Simulation summary

Q: What does r2SCAN on PBEsol geometries give for a random distribution of Al on the Ni sublattice of NiAl [#221] (concentration 12% on the nickel sublattice, 6.1 per 100 sites overall)?
A: The rough proportion of the projected density of states (PDOS) at the Fermi energy due to nickel is 88 % and the rough proportion of the projected density of states (PDOS) at the Fermi energy due to aluminum is 12 %.

Task: estimate the dielectric-dependent range-separated hybrid r2SCAN result for freestanding 2H-MoS2 (monolayer, 4% biaxial tensile strain) with one adsorbed Mo atom.
Answer: thermodynamically stable charge state with the Fermi level at mid-gap 1 e, maximum stable defect charge q_max 1 e and lowest stable charge state -1 e

Task: estimate the optB86b-vdW on r2SCAN geometries result for interstitial Mo in TaN [P-6m2] (remark: not checked against measurements; a lower, disordered structure isn't counted).
Answer: solution energy of Mo relative to bulk Mo 13.24 eV

Q: What does r2SCAN+rVV10 give for O3 adsorbed on β-Si3N4(0001) with 6.0 F and 6.0 NH per nm² (coverage 0.67 per nm², intact) (remark: not checked against measurements; the gap nearly closes, so it's sensitive to the cell and method)?
A: The energy of adsorption, negative when adsorption is favorable is -0.35 eV.

Q: What does LAK on r2SCAN geometries give for an O atom (bonded to 1 In, 1 Ga and 1 Zn; 3.48 Å from the defect) at an O vacancy holding one H (charge -1; as H on metal; the missing O was bonded to 2 In and 1 Zn; nearest metals Zn at 1.4 Å, Ga at 1.5 Å, In at 2.4 Å, Zn at 2.9 Å and Zn at 3.5 Å) in a-InGaZnO4 model prepared by cooling at 3 K/ps (remark: such values missed their lab check; a learned potential made the glass; metals trap two of the electrons, and in HSE06 such forms are almost never as stable as charge +1)?
A: The ¹⁷O C_Q is 4.71 MHz.

Q: What does DD-r2SCAN give for interstitial Ta in monoclinic HfO2 [P21/c] (net spin 1 μB at charge +4 and 0 μB at charge +3) (remark: the spin is unsure; an unsure charge correction; the host also self-traps holes; such barriers missed their lab check, and real ones can be far lower)?
A: The classical activation energy for hole capture at charge +3, from the CC diagram is 2.42 eV and the Marcus barrier for valence-band hole capture by the +3 charge state is 2.46 eV.

Q: What does hybrid DFT (HSE06) give for V_O containing one H in amorphous In_1Ga_2Zn_1O_x (averaged over 7 sites coordinated by 1 In and 2 Ga, EF at the CBM, referenced to ½O2 and ½H2) (remark: a learned potential made the glass; not checked against measurements; some of its traps are shallow in r2SCAN, and may ionise in a larger cell)?
A: The E_form, charge state -1 is 4.33 eV.

Q: What does PBE0-D3(BJ)/SMD//B3LYP-D4 with no outer waters give for the aqueous conversion of [Sc(OH)2(H2O)4]⁺ (octahedral, singlet) to [Sc(OH)2(H2O)5]⁺ (pentagonal bipyramidal, singlet) (balanced with H2O(l)) (remark: not checked against measurements; a structure keeps a stray imaginary mode)?
A: The ΔG°(25 °C) is 27.3 kJ/mol.

Q: What does ωB97M-V/SMD//B3LYP-D4 with 12 explicit outer waters give for aqueous [Ni(NH3)3(OH)(H2O)2]⁺ (octahedral, triplet)?
A: The total intrinsic atomic orbital (IAO) charge on the outer waters is -0.04 e.

Q: What does rev-vdW-DF2 give for the reaction cyclo[CH(SiH3)CHCHCHCH]* → cyclo[CH(SiH2)CHCHCHCH]* + H* on Si-terminated Mo3Si(110) (remark: not checked against measurements)?
A: The reaction energy at infinite separation of the adsorbed species is 0.16 eV.

Task: estimate the B3LYP-D4/C-PCM result for the aqueous oxidation of the Si-Si bond of Si(SiH3)F2-SiH3 (a cluster model of silicon) by H2O2 with F⁻ (3 extra waters included explicitly, relative to the preassociated etchant at 1 M, multistep oxidation path) (remark: this method missed its lab check).
Answer: Gibbs free energy increase at 25 °C between the two points that define the ωB97M-V barrier 32.5 kJ/mol

Q: What does RPBE give for a single Co adatom on the Cu_0.75Al_0.25 top layer of Cu(100) (remark: not checked against measurements; the added element's arrangement is assumed)?
A: The surface migration energy by the hopping mechanism, easiest direction is 0.654 eV and the energy barrier for the exchange mechanism with a surface atom is 0.765 eV.

Task: estimate the r2SCAN+rVV10 on rev-vdW-DF2 geometries result for an ordered monolayer of the phosphonic acid C6H7O3P (R-PO(OH)2 → RPO3H* + ½ H2, R = phenyl) on bare Au(111) (4.58 molecules per nm², 2 per cell) (remark: this kind of calculation missed its lab check; such changes were mostly too negative; without the herringbone reconstruction).
Answer: work function change upon coating -1.13 eV

Task: estimate the optB88-vdW//rev-vdW-DF2 result for atomic F adsorbed on Ni-terminated δ-Ni2Si(100) (axes b < a < c) (remark: the same calculation in rev-vdW-DF2 missed its lab check on binding energies).
Answer: adsorption Gibbs free energy ΔG_ads(T, p) at T = 200 °C and p = 10 Pa, harmonic approximation -3.72 eV, adsorption Gibbs free energy ΔG_ads(T, p) at T = 300 °C and p = 10 Pa, harmonic approximation -3.51 eV and adsorption Gibbs free energy ΔG_ads(T, p) at T = 400 °C and p = 10 Pa, harmonic approximation -3.31 eV

Task: estimate the hybrid DFT (HSE06) result for a vacancy of In next to a vacancy of P in zinc-blende InP [F-43m] (in its lowest form at each charge).
Answer: ΔEf (q = +1, EF = E_VBM) at a hydrostatic volume change ΔV/V0 = -1.5% 25 meV, ΔEf (q = +1, EF = E_VBM) at a hydrostatic volume change ΔV/V0 = +1.5% -52 meV, change in defect formation energy at -2% biaxial strain in the (001) plane, most favorable orientation, charge state +1, Fermi level at the VBM 4 meV, change in defect formation energy at +2% biaxial strain in the (001) plane, most favorable orientation, charge state +1, Fermi level at the VBM -23 meV, strain-induced shift in formation energy for the lowest-energy defect orientation, uniaxial stress along [110], -1% strain, q = +1, EF = E_VBM 41 meV and strain-induced shift in formation energy for the lowest-energy defect orientation, uniaxial stress along [110], +1% strain, q = +1, EF = E_VBM -14 meV

Q: What does r2SCAN ΔSCF give for a Ta atom (bonded to 6 N at 2.02 to 2.44 Å and 2 Ta at 2.72 to 2.76 Å; 2.0 Å into the electrode from the electrode's outer plane) in a stack of monoclinic HfO2(001) sandwiched between TaN(001) electrodes (remark: atoms' shifts narrowly missed their lab check; one small model of the interface; the stack has a lower, rebuilt form)?
A: The EB^F(Ta 4f, solid) − EB^V(Ta 4f, TaF5 gas) is -12.18 eV and the Ta 4f binding energy shift relative to the average peak position in the electrode interior is -0.23 eV.

Q: What does rev-vdW-DF2//r2SCAN+rVV10 give for the reaction AsH3(g) → AsH2* + H* (dissociative adsorption; AsH2 goes to the Ge atom and H to the Sn atom) at neighbouring atoms of two dimers in one row (bare Ge and bare Sn) on clean germanium (001) surface with a 2×1 reconstruction (surface supercell of 2.56 nm²) (remark: r2SCAN+rVV10 missed its lab check on barriers; the adsorbed state is at another site)?
A: The activation energy from the adsorbed state is 0.65 eV.

Task: estimate the HISS result for Si-site Sc in alpha-quartz SiO2 [#154] (net magnetization 2 μB (q = +1), 1 μB (q = 0), metastable geometry for q = +1) (remark: the same atoms are lower as another defect; the carrier changes its orbital on the way; from an extrapolated curve; such barriers missed their lab check, and real ones can be far lower).
Answer: classical activation energy for hole capture at charge 0, from the CC diagram 0.04 eV

Task: estimate the PBEsol on rescaled r2SCAN geometries result for a freestanding 1.35 nm (110) film of Rh [#225] (10-atomic-layer-thick film) (remark: functionals differ widely on its moments).
Answer: maximum magnetic moment per atomic site 0.00 μB

Task: estimate the r2SCAN+rVV10//rev-vdW-DF2 result for Ru(CH2C(CH)CH2) adsorbed on Ru(0001) precovered with 11.8 O per nm² (1.02 nm² cell) (remark: the same calculation in rev-vdW-DF2 missed its lab check on clean surfaces; it binds differently on the clean surface).
Answer: ΔE_ads relative to the clean surface (positive = weaker adsorption) 2.23 eV

Q: What does PBE0-D3(BJ) on r2SCAN+rVV10 geometries give for the reaction Si-O + H2O → Si-OH + H-O of one molecule with one Si-O bond in FSG (SiOF) with 7 at.% F (modeled as Si36F8O68) (one representative site, d(Si–O) = 1.63 Å, ∠Si–O–Si = 130°, attacked Si bound to 4 O, leaving O to 2 Si) (remark: the same calculation in r2SCAN+rVV10 missed its lab check on reaction energies; the glass is a bond-switching model)?
A: The ΔEr with respect to the isolated gas molecule and the empty glass host (exothermic if < 0) is 0.37 eV.

Task: estimate the LAK + Landauer transport result for the Ni-decorated Σ9 (114)[1-10] symmetric tilt grain boundary in bcc Mo (substitutional at Mo site, 4.75 solute atoms/nm²) (remark: the same calculation in r2SCAN missed its lab check on pure metals' clean boundaries).
Answer: additional specific resistance due to the solute 0.161 fΩ m², areal resistance 1.12 fΩ m², mean electron reflectivity 57.0 % and area-normalised Landauer conductance, G/A 0.5099 ×10¹⁵ S/m²

Task: estimate the optB88-vdW//rev-vdW-DF2 result for the VSi2(11-21) surface [#180] (outer planes as cut: VSi2/VSi2/VSi/Si at depths of 0.0/0.4/0.7/0.8 Å) (remark: not checked against measurements).
Answer: specific surface energy 2.0 J m-2

Q: What does PBEsol (partly with r2SCAN force constants) + T-matrix and Boltzmann transport give for substitutional Cl in C [#227] (defect density 1e20 cm-3, -1 charge state, 2 unpaired spins, 300 K, BTE-RTA, electron-phonon scattering not included) (remark: the same calculation in r2SCAN missed its lab check on dopants that give free carriers; leaves out scattering by the defect's spin or reorientation; from a small supercell, whose images affect the defect strongly; the force constants are rough)?
A: The frequency below which phonons contribute 50% of κL is 4.6 THz and the phonon mean-free-path threshold below which 50% of heat conduction occurs is 2100 nm.

Q: What does HSE06 (partly with r2SCAN force constants) + T-matrix and Boltzmann transport give for Mg-site Au in MgO [#225] (defect charge +1, spin moment 2 μB, concentration 1·10²⁰ cm⁻³, neglecting scattering by free electrons and holes) (remark: the same calculation in r2SCAN missed its lab check on dopants that give free carriers; the defect's scattering is probably a little low; leaves out scattering by the defect's spin or reorientation)?
A: The thermal conductivity (lattice part, 200 K) is 50.4 W/(m·K), the thermal conductivity (lattice part, 400 K) is 29.4 W/(m·K) and the thermal conductivity (lattice part, 600 K) is 19.9 W/(m·K).

Task: estimate the HSE06 on r2SCAN+rVV10 geometries result for a freestanding (001)-oriented Hf0.5Zr0.5O2 thin film 2 cation layers thick, cut from the ferroelectric orthorhombic Pca2_1 phase (polar c axis, layer-by-layer Hf/Zr ordering, 2 adsorbed H2O per face per 26 Å² surface unit cell) (remark: not checked against measurements).
Answer: energy of the parent bulk crystal relative to the bulk monoclinic (P21/c) phase 67.1 meV per cation

Task: estimate the CCSD(T)//ωB97X-D3(BJ) result for gaseous C2F (name: fluoroethynyl radical) (remark: not checked against measurements).
Answer: IP_vert 11.53 eV, vertical electron affinity EA_v 3.12 eV and VDE (anion) 3.54 eV

Q: What does ωB97M-V/SMD//B3LYP-D4 give for the aqueous cleavage of the Si-Si bond of SiH2(OH)-SiH2PH2 (a cluster model of phosphorus-doped silicon) by F⁻ (3 further explicit waters, etchant at 1 mol/L, associative path) (remark: this method missed its lab check)?
A: The G_rel of the reactant complex (RC) at 25 °C, with the infinitely separated reactants set to zero is 20.0 kJ/mol, the ΔG of TS1 for Si-F bond formation at 25 °C with respect to the separate reactants is 47.2 kJ/mol, the G(first intermediate, adduct) − G(separated reactants) at 25 °C is 30.4 kJ/mol, the free energy of the second transition state (Si–Si bond breaking) with respect to the isolated reactants at 25 °C is 49.5 kJ/mol, the G_rel of intermediate 2 after bond scission and attachment of a new group to the center (25 °C, reference: separated reactants) is 41.2 kJ/mol and the G(TS3, H transfer) − G(isolated reactants) at 25 °C is 43.0 kJ/mol.

Task: estimate the ωB97M-V/C-PCM//B3LYP-D4 with no outer waters and a literature proton hydration energy result for the aqueous half-reaction [Cu(C3H5NO2S)(H2O)3] + e⁻ ⇌ [Cu(C3H5NO2S)(H2O)]⁻ + 2 H2O (ligand, in any protonation state: L-cysteinate) (remark: the same calculation in ωB97M-V/SMD missed its lab check).
Answer: standard-state reduction potential referenced to SHE 0.11 V

Q: What does ωB97X-D3(BJ) give for gaseous AlCl2(dmae)⁺ (doublet, cation of: dichloro(2-dimethylaminoethoxo)aluminium)?
A: The min. Al-Cl distance (centre to ligand) is 2.053 Å, the longest Al(center)–Cl(ligand) distance is 2.071 Å, the internuclear separation R(Al–O) is 1.920 Å, the internuclear separation R(Al–N) is 1.968 Å, the θ_Cl-Al-Cl is 129 degrees and the minimum Cl-Al-N angle is 108 degrees.

Task: estimate the harmonic transition-state theory on rev-vdW-DF2 result for ScCl_ad → Sc_ad + Cl_ad on Al3Sc (111) (Al/Sc termination) (remark: this method missed its lab check on barriers; the saddle has no imaginary mode on a rigid slab).
Answer: base-10 logarithm of the forward reaction rate constant in s⁻¹ at 200 °C 2.1, base-10 logarithm of the forward reaction rate constant in s⁻¹ at 300 °C 3.9, base-10 logarithm of the forward reaction rate constant in s⁻¹ at 400 °C 5.2 and base-10 logarithm of the per-site reverse rate constant in s⁻¹ at 300 °C and unit coverages 12.4

Task: estimate the DFT (r2SCAN) result for C substituting for Si at the Σ3 (112)[1-10] symmetric tilt grain boundary in fluorite CoSi2 (substituting on the most compressed Si site, one solute atom per 1.04 nm²) (remark: not checked against measurements).
Answer: E_seg relative to a substitutional site in bulk CoSi2 (negative if bound) -0.31 eV